Simulation summary

## GaAs(100)-(2×2), ending in As dimers with one H each, recoil ejection of H from the surface, kick along the outward normal to the H atom, which has 1 H-As bond to the surface and is outermost, 1.28 nm² cell at 0 K, one trajectory after a recoil of 3.245 eV
r2SCAN molecular dynamics results
greatest force pulling the H back: 2.87 eV/Å
rise of the H at the greatest force: 0.53 Å
angle of its flight from the normal (as the H comes clear): 19 degrees
kinetic energy of its lateral motion (as the H comes clear): 0.02 eV
kinetic energy of the slab (as the H comes clear): 0.02 eV
largest displacement in the slab (as the H comes clear): 0.03 Å